Computed values

Formula	Space group	Method	Energy of formation [eV/atom]
Nb5As	Cmmm	PET-OMat-S (machine-learned potential)	-0.17